| Crystal | Symmetry | System | Functional | Volume per atom [Å³/atom] |
|---|---|---|---|---|
| tetragonal MgScTi2N | P4/mmm | - | GGA-PBEsol | 15.4 |
| trigonal Pt2Se3Te | P3m1 | -2% uniaxial strain parallel to [1-100] | optPBE-vdW | 23.0 |
| orthorhombic LaMoN3 | Pmc21 | - | SevenNet-l3i5 (machine-learned potential) | 14.6 |
| orthorhombic InAlPSb | P2221 | - | PET-OMAD-S (machine-learned potential) | 26.9 |
| trigonal BaLuO6I | P312 | (0001) plane strained biaxially by +2% | r²SCAN | 16.8 |
| orthorhombic Ta4Pd5Pt | Cmmm | - | rev-vdW-DF2 | 16.0 |
| LaPd2Al | R-3m | - | HSE | 20.9 |
| cubic CuInSn | F-43m | - | r²SCAN-L | 21.7 |
| Be5CdTe6 | P31m | - | rMS-RPBEl | 24.7 |
| rhombohedral InAlO3 | R-3 | - | PET-OMAD-S (machine-learned potential) | 10.6 |
| rhombohedral B7NSb6 | R3 | - | r²SCAN | 15.9 |
| tetragonal Ag2ZnSnS4 | I-42m | (110) plane strained biaxially by -1% | PET-OMAD-S (machine-learned potential) | 22.0 |